{"formula": "PbSnP4N8", "sg": "Pc", "xc": "r2SCAN+rVV10", "bulk modulus [GPa]": 105}